r²SCAN+D3(BJ) predicts that V$_3$ScO$_4$Br$_4$ (space group Fmm2) has a formation energy per atom of -2.33 eV atom⁻¹.
DFT-r2SCAN predicts that Zn$_4$Hg$_2$S$_5$Se (space group R3m) (-1% biaxial strain parallel to (0001)) (remark: without LO-TO splitting) has an ω$_{max}$(Γ) of 339 cm-1.
OFR2 predicts that GaTi$_2$Sb$_3$ (space group P-4m2) has a V/N of 19.9 Å3/atom.
DFT-PBEsol predicts that Rb5AgC2O6F2 (space group Pm) (remark: doubtful) has a harmonic average of the effective mass of holes over crystal directions of 7.208 m_e.
DFT-HSE06 gives AlTiC$_2$ (space group P-6m2) a formation energy per atom of -0.03 eV atom⁻¹.
r²SCAN-L gives WHf$_2$N$_3$ (space group Immm) (lattice fixed to that of Hf$_2$CrN$_3$) a calculated electronic band gap of 0.00 eV.
DFT-HSE06 predicts that magnesium sulfide (MgS) (space group F-43m) has a formation energy per atom of -1.57 eV atom⁻¹. When MgS (Fm-3m) is measured, the formation enthalpy is -346 kJ/mol (298.15 K).
DFT (LDA) gives PbNiCa (space group P4/nmm) a V/N of 21.8 Å3/atom.